First-principles data

Compound	Case	Functional	Remark	Result
loss of one O atom from adsorbed O3 to the Ir(111) surface, leaving O2* and O*, at an oxygen precoverage of 5.8 atoms per nm²	in-plane cell area 1.03 nm²	harmonic transition-state theory on r2SCAN+rVV10//rev-vdW-DF2	the same calculation in rev-vdW-DF2 missed its lab check on clean surfaces' barriers; an adsorbed state may be short-lived; it may split as it lands; no saddle was found on the path	log10(kf/s⁻¹) at 200 °C 12.9; log10(kf/s⁻¹) at 300 °C 13.0; log10(kf/s⁻¹) at 400 °C 13.1
surface decomposition of SiClI2* to SiClI* + I* on the Si termination of NiSi2(111)	-	harmonic transition-state theory on RPBE//rev-vdW-DF2	-	log10(kf/s⁻¹) at 200 °C 7.0; log10(kf/s⁻¹) at 300 °C 8.0; log10(kf/s⁻¹) at 400 °C 8.7; log10(k_rev/s⁻¹) at 300 °C, per site at unit coverages 6.3
the reaction HN(CH3)2* → N(CH3)2* + H* on Si-terminated ZrSi2(021) (axes c < a < b)	-	harmonic transition-state theory on r2SCAN+rVV10//rev-vdW-DF2	the same calculation in rev-vdW-DF2 missed its lab check on barriers	log10(kf/s⁻¹) at 200 °C 6.3; log10(kf/s⁻¹) at 300 °C 7.4; log10(kf/s⁻¹) at 400 °C 8.3; log10(k_rev/s⁻¹) at 300 °C, per site at unit coverages -1.4; log10 of the fraction of gas-phase collisions with the surface that lead to reaction at 300 °C -0.2
surface reaction AlH2(CH3)_ads → AlH2_ads + CH3_ads at the Al/Ir-terminated (110) surface of IrAl	-	harmonic transition-state theory on RPBE//rev-vdW-DF2	a bond is so stretched that an adsorbate may be little more than its pieces; the barrier may be far too high, as the path may not begin at the reactant's lowest pose	log10(kf/s⁻¹) at 200 °C -5.6; log10(kf/s⁻¹) at 300 °C -2.6; log10(kf/s⁻¹) at 400 °C -0.5; log10(k_rev/s⁻¹) at 300 °C, per site at unit coverages 5.1
the reaction CH3CHCH2* → CH3CHCH* + H* on Si-terminated MnP-type RhSi(011) (axes b < a < c)	-	harmonic transition-state theory on rev-vdW-DF2	this method missed its lab check on barriers	log10(kf/s⁻¹) at 200 °C 5.3; log10(kf/s⁻¹) at 300 °C 6.6; log10(kf/s⁻¹) at 400 °C 7.6; log10(k_rev/s⁻¹) at 300 °C, per site at unit coverages 6.4; log10 of the fraction of gas-phase collisions with the surface that lead to reaction at 300 °C -3.3
CHCHCHCHCH(ads) → CHCHCHCHC(ads) + H(ads) on the Rh(111) surface	-	harmonic transition-state theory on rev-vdW-DF2	this method missed its lab check on barriers	log10(kf/s⁻¹) at 200 °C 10.6; log10(kf/s⁻¹) at 300 °C 11.0; log10(kf/s⁻¹) at 400 °C 11.4; log10(k_rev/s⁻¹) at 300 °C, per site at unit coverages 8.1
transformation of surface-bound Mo(NH2)F4 into surface-bound Mo(HF)(NH)F3 on the Mo/N-terminated (001) facet of β-phase Mo2N	-	harmonic transition-state theory on optB88-vdW//rev-vdW-DF2	the same calculation in rev-vdW-DF2 missed its lab check on barriers	log10(kf/s⁻¹) at 200 °C -1.6; log10(kf/s⁻¹) at 300 °C 1.0; log10(kf/s⁻¹) at 400 °C 2.8; log10 of the reverse rate coefficient in s⁻¹ at 300 °C 9.3
reaction Ru(PhEt)(chd)* → Ru(chd)* + PhEt* on Ru(0001) precovered with 5.0 O per nm²	1.59 nm² cell, PhEt: ethylbenzene, chd: 1,3-cyclohexadiene	harmonic transition-state theory on optB88-vdW//rev-vdW-DF2	the same calculation in rev-vdW-DF2 missed its lab check on clean surfaces' barriers; DFT didn't follow the whole path; the saddle is mainly another motion than the bond's breaking; may be too fast, as any rise to the separated fragments isn't counted	log10(kf/s⁻¹) at 200 °C 2.3; log10(kf/s⁻¹) at 300 °C 4.2; log10(kf/s⁻¹) at 400 °C 5.5
the reaction CH2NH2* → CHNH2* + H* on Si-terminated C54-TiSi2(111)	-	harmonic transition-state theory on rev-vdW-DF2	this method missed its lab check on barriers	log10(kf/s⁻¹) at 200 °C 4.2; log10(kf/s⁻¹) at 300 °C 5.7; log10(kf/s⁻¹) at 400 °C 6.8; log10(k_rev/s⁻¹) at 300 °C, per site at unit coverages 7.1
reaction SiHOC(CH3)(CHC(CH3)(O))* → SiOC(CH3)(CHC(CH3)(O))* + H* on Ni/Si-terminated NiSi(010) (axes b < a < c)	-	harmonic transition-state theory on rev-vdW-DF2	this method missed its lab check on barriers	log10(kf/s⁻¹) at 200 °C 9.6; log10(kf/s⁻¹) at 300 °C 10.3; log10(kf/s⁻¹) at 400 °C 10.8; log10(k_rev/s⁻¹) at 300 °C, per site at unit coverages 7.9
the reaction CH3CHCH2* → CH2CHCH2* + H* on Al-terminated θ-CuAl2(001)	-	harmonic transition-state theory on RPBE//rev-vdW-DF2	-	log10(kf/s⁻¹) at 200 °C 0.4; log10(kf/s⁻¹) at 300 °C 2.6; log10(kf/s⁻¹) at 400 °C 4.2; log10(k_rev/s⁻¹) at 300 °C, per site at unit coverages 5.1; log10 of the fraction of gas-phase collisions with the surface that lead to reaction at 300 °C -11.3
reaction Al(dmap)(CH3)2* → Al(dmap)(CH3)* + CH3* on Al/Ni-terminated NiAl(110)	dmap: 1-dimethylamino-2-propoxide	harmonic transition-state theory on RPBE//rev-vdW-DF2	the reactant is unbound in this method, so this means little	log10(kf/s⁻¹) at 200 °C 8.0; log10(kf/s⁻¹) at 300 °C 8.7; log10(kf/s⁻¹) at 400 °C 9.2
the reaction Mo(C2H5)Cl3* → MoCl3* + C2H5* on Mo(110)	-	harmonic transition-state theory on r2SCAN+rVV10//rev-vdW-DF2	the same calculation in rev-vdW-DF2 missed its lab check on barriers; a bond is so stretched that an adsorbate may be little more than its pieces; only an estimate, as no saddle converged	log10(kf/s⁻¹) at 200 °C 11.4; log10(kf/s⁻¹) at 300 °C 11.6; log10(kf/s⁻¹) at 400 °C 11.8
elementary step WOCl* + * → WO* + Cl* on tetragonal WSi2(112) with Si termination	-	harmonic transition-state theory on r2SCAN+rVV10//rev-vdW-DF2	the same calculation in rev-vdW-DF2 missed its lab check on barriers	log10(kf/s⁻¹) at 200 °C 6.0; log10(kf/s⁻¹) at 300 °C 7.1; log10(kf/s⁻¹) at 400 °C 7.9; log10(k_rev/s⁻¹) at 300 °C, per site at unit coverages 8.3
surface reaction CHCHCH(a) → C2H2(a) + CH(a) over Si-terminated IrSi(011) (axes b < a < c)	-	harmonic transition-state theory on optB88-vdW//rev-vdW-DF2	the same calculation in rev-vdW-DF2 missed its lab check on barriers	log10(kf/s⁻¹) at 200 °C -6.9; log10(kf/s⁻¹) at 300 °C -3.5; log10(kf/s⁻¹) at 400 °C -1.0; log10(k_rev/s⁻¹) at 300 °C, per site at unit coverages 7.2
the reaction CH* → C* + H* on Si-terminated HfSi(210) (axes b < c < a)	-	harmonic transition-state theory on RPBE//rev-vdW-DF2	-	log10(kf/s⁻¹) at 200 °C -4.7; log10(kf/s⁻¹) at 300 °C -1.6; log10(kf/s⁻¹) at 400 °C 0.6
MoCl4 + SiI3 → MoCl3 + SiClI3 reaction with all species adsorbed on Si-terminated Mo3Si(110)	-	harmonic transition-state theory on RPBE//rev-vdW-DF2	-	log10 of the forward rate coefficient in s⁻¹ per surface site at 200 °C, for unit coverages of the reactants 0.4; log10 of the forward rate coefficient in s⁻¹ per surface site at 300 °C, for unit coverages of the reactants 2.6; log10 of the forward rate coefficient in s⁻¹ per surface site at 400 °C, for unit coverages of the reactants 4.1; log10(k_rev/s⁻¹) at 300 °C, per site at unit coverages 1.3
the reaction Hf(N(CH3)2)3(NH2)* → Hf(N(CH3)2)2(NH2)* + N(CH3)2* on Hf/N-terminated HfN(100)	-	harmonic transition-state theory on optB88-vdW//rev-vdW-DF2	the same calculation in rev-vdW-DF2 missed its lab check on barriers	log10(kf/s⁻¹) at 200 °C 0.8; log10(kf/s⁻¹) at 300 °C 3.0; log10(kf/s⁻¹) at 400 °C 4.6
SiH2Br2* → SiH2Br* + Br* on the Si-terminated (10-11) surface of hexagonal MoSi2	-	harmonic transition-state theory on r2SCAN+rVV10//rev-vdW-DF2	the same calculation in rev-vdW-DF2 missed its lab check on barriers; the saddle is mainly another motion than the bond's breaking; further bonds break past the saddle	log10(kf/s⁻¹) at 200 °C 9.4; log10(kf/s⁻¹) at 300 °C 9.8; log10(kf/s⁻¹) at 400 °C 10.1; log10 of the fraction of gas-phase collisions with the surface that lead to reaction at 300 °C -2.6
surface decomposition of CH2CH* to C2H2* + H* on the Si termination of TaSi2(10-12)	-	harmonic transition-state theory on RPBE//rev-vdW-DF2	-	log10(kf/s⁻¹) at 200 °C 5.9; log10(kf/s⁻¹) at 300 °C 7.1; log10(kf/s⁻¹) at 400 °C 7.9; log10(k_rev/s⁻¹) at 300 °C, per site at unit coverages 7.3
HCl* → Cl* + H* on Co/Si-terminated CoSi(100)	-	harmonic transition-state theory on r2SCAN+rVV10//rev-vdW-DF2	the same calculation in rev-vdW-DF2 missed its lab check on barriers; the slab's lower magnetic state isn't used	log10(kf/s⁻¹) at 200 °C 12.7; log10(kf/s⁻¹) at 300 °C 12.7; log10(kf/s⁻¹) at 400 °C 12.7; log10(k_rev/s⁻¹) at 300 °C, per site at unit coverages 4.8; log10 of the fraction of gas-phase collisions with the surface that lead to reaction at 300 °C 0.0
the reaction CHCN* → CH* + CN* on W(110)	-	harmonic transition-state theory on rev-vdW-DF2	this method missed its lab check on barriers	log10(kf/s⁻¹) at 200 °C 9.8; log10(kf/s⁻¹) at 300 °C 10.4; log10(kf/s⁻¹) at 400 °C 10.8; log10(k_rev/s⁻¹) at 300 °C, per site at unit coverages -1.1
dissociation of adsorbed CH3CCH into adsorbed CH3CC and H on the Al/Sc-terminated Al3Sc(111) surface	-	harmonic transition-state theory on r2SCAN+rVV10//rev-vdW-DF2	the same calculation in rev-vdW-DF2 missed its lab check on barriers	log10(kf/s⁻¹) at 200 °C -0.8; log10(kf/s⁻¹) at 300 °C 1.7; log10(kf/s⁻¹) at 400 °C 3.4; log10(k_rev/s⁻¹) at 300 °C, per site at unit coverages 2.8; log10 of the fraction of gas-phase collisions with the surface that lead to reaction at 300 °C 0.0
the reaction cyclo[CH2CH2CH2CHCH]* → cyclo[CH2CH2CHCHCH]* + H* on Al-terminated γ-TiAl(110)	-	harmonic transition-state theory on optB88-vdW//rev-vdW-DF2	the same calculation in rev-vdW-DF2 missed its lab check on barriers	log10(kf/s⁻¹) at 200 °C 1.3; log10(kf/s⁻¹) at 300 °C 3.2; log10(kf/s⁻¹) at 400 °C 4.5; log10(k_rev/s⁻¹) at 300 °C, per site at unit coverages 2.7; log10 of the fraction of gas-phase collisions with the surface that lead to reaction at 300 °C -8.1
dissociation of adsorbed TiHNCl into adsorbed TiHCl and adsorbed N on the N/Ti-terminated (100) surface of TiN	-	harmonic transition-state theory on r2SCAN+rVV10//rev-vdW-DF2	the same calculation in rev-vdW-DF2 missed its lab check on barriers	log10(kf/s⁻¹) at 200 °C -20.0; log10(kf/s⁻¹) at 300 °C -14.3; log10(kf/s⁻¹) at 400 °C -10.2; log10(k_rev/s⁻¹) at 300 °C, per site at unit coverages 11.7
the reaction SiF3N(CH3)2* → N(CH3)2* + SiF3* on Si-terminated NbSi2(10-12)	-	harmonic transition-state theory on optB88-vdW//rev-vdW-DF2	the same calculation in rev-vdW-DF2 missed its lab check on barriers; DFT didn't follow the whole path	log10(kf/s⁻¹) at 200 °C 5.1; log10(kf/s⁻¹) at 300 °C 6.2; log10(kf/s⁻¹) at 400 °C 7.0; log10(k_rev/s⁻¹) at 300 °C, per site at unit coverages 1.0; log10 of the fraction of gas-phase collisions with the surface that lead to reaction at 300 °C -5.8
reaction tmeda* → CH3N(CH3)CH2CHN(CH3)CH3* + H* on Co(0001)	tmeda: tetramethylethylenediamine	harmonic transition-state theory on rev-vdW-DF2	this method missed its lab check on barriers	log10(kf/s⁻¹) at 200 °C 9.0; log10(kf/s⁻¹) at 300 °C 9.9; log10(kf/s⁻¹) at 400 °C 10.5; log10(k_rev/s⁻¹) at 300 °C, per site at unit coverages 6.6; log10 of the fraction of gas-phase collisions with the surface that lead to reaction at 300 °C 0.0
transformation of the adsorbed C(CH)CCCHCH ring into CHCCHCHCC* at the Si-terminated PtSi(011) surface (axes chosen so that b < a < c)	-	harmonic transition-state theory on rev-vdW-DF2	this method missed its lab check on barriers	log10(kf/s⁻¹) at 200 °C -13.7; log10(kf/s⁻¹) at 300 °C -8.8; log10(kf/s⁻¹) at 400 °C -5.3; log10 of the reverse rate coefficient in s⁻¹ at 300 °C -3.9
reaction Al(CH3CH(CH2)CH3)3Cl* + TiCpCl2* → Al(CH3CH(CH2)CH3)2Cl* + Ti(CH3CH(CH2)CH3)CpCl2* on Al-terminated Al3Ti(110)	-	harmonic transition-state theory on r2SCAN+rVV10//rev-vdW-DF2	the same calculation in rev-vdW-DF2 missed its lab check on barriers; may include the slab's own magnetism; further bonds break past the saddle	log10 of the forward rate coefficient in s⁻¹ per surface site at 200 °C, for unit coverages of the reactants -8.9; log10 of the forward rate coefficient in s⁻¹ per surface site at 300 °C, for unit coverages of the reactants -5.3; log10 of the forward rate coefficient in s⁻¹ per surface site at 400 °C, for unit coverages of the reactants -2.8; log10(k_rev/s⁻¹) at 300 °C, per site at unit coverages -0.3
the reaction CH2C(CH2)NC(CH3)NC(CH2)CH2* → CH2C(CH)NC(CH3)NC(CH2)CH2* + H* on Ni-terminated δ-Ni2Si(100) (axes b < a < c)	-	harmonic transition-state theory on r2SCAN+rVV10//rev-vdW-DF2	the same calculation in rev-vdW-DF2 missed its lab check on barriers	log10(kf/s⁻¹) at 200 °C 5.5; log10(kf/s⁻¹) at 300 °C 6.8; log10(kf/s⁻¹) at 400 °C 7.7; log10(k_rev/s⁻¹) at 300 °C, per site at unit coverages 10.2
the reaction Al(CH3)3Cl* + CoCl* → Al(CH3)2Cl* + Co(CH3)Cl* on Al/Co-terminated CoAl(110)	-	harmonic transition-state theory on RPBE//rev-vdW-DF2	the program warned about an electronic state; the path may rise further; only an estimate, as no saddle converged	log10 of the forward rate coefficient in s⁻¹ per surface site at 200 °C, for unit coverages of the reactants 0.8; log10 of the forward rate coefficient in s⁻¹ per surface site at 300 °C, for unit coverages of the reactants 2.7; log10 of the forward rate coefficient in s⁻¹ per surface site at 400 °C, for unit coverages of the reactants 4.1; log10(k_rev/s⁻¹) at 300 °C, per site at unit coverages 4.0
the reaction SiH3N(CH3)2* → SiH2N(CH3)2* + H* on Si-terminated TiSi(210) (axes b < c < a)	-	harmonic transition-state theory on r2SCAN+rVV10//rev-vdW-DF2	the same calculation in rev-vdW-DF2 missed its lab check on barriers	log10(kf/s⁻¹) at 200 °C 12.7; log10(kf/s⁻¹) at 300 °C 12.8; log10(kf/s⁻¹) at 400 °C 12.9; log10(k_rev/s⁻¹) at 300 °C, per site at unit coverages 10.1; log10 of the fraction of gas-phase collisions with the surface that lead to reaction at 300 °C 0.0